DFT results

GGA-PBEsol gives the GaCr<sub>3</sub>C(110) surface (Cmcm) (10.9 Å thick film) (remark: doubtful: differences from other cells or methods may come from unequal k-meshes, smearings or other settings) a maximum spin magnetic moment on a single atom of 1.844 Bohr magnetons.
SCAN+rVV10 predicts that the RhCa<sub>3</sub>Sr(001) surface (P-1) (14.1 Å thick film) has a work function of 2.7 eV.
GGA-PBEsol predicts that Ca<sub>6</sub>Sr (R-3) has a V/N of 42 Å³ per atom.
r²SCAN predicts that neutral Cu on the Zr site (20-fold site) in Cu<sub>3</sub>Zr (C2/m) (36-atom host supercell) has an average nearest-neighbor outward relaxation at the defect site of -0.040 Å and a maximum host-atom displacement Δr<sub>max</sub> of 0.239 Å.
r²SCAN predicts that a Fe dopant on a Cu site in stannite SnCdCu<sub>2</sub>Te<sub>4</sub> (25% Fe doping) (remark: doubtful: the moment doesn't fit the electron count, so bands are partly filled on this k-mesh) has a net magnetic moment of the simulation cell (spin only) of 3.125 Bohr magnetons and a maximum spin magnetic moment on a single atom of 3.073 Bohr magnetons.
SevenNet-l3i5 (machine-learned potential) predicts that TiCsO<sub>6</sub>I (P312) has a wavenumber of the lowest-lying optical phonon at the Brillouin zone centre (negative if imaginary) of 48.21 1/cm.
mBEEF gives a (100) film of TaGeSb (about 7 Å thick (on the ordered crystal's own axes)) a D(E) averaged from about 0.2 eV below to about 0.2 eV above E<sub>F</sub> of 0.773 states/eV per atom.
DD-RSH-CAM gives a germanium-on-phosphorus substitution (Ge_P) in montebrasite (AlHLiO5P) (sublattice concentration 1/4) (remark: doubtful) a calculated largest energy gap near the Fermi level of 5.951 eV.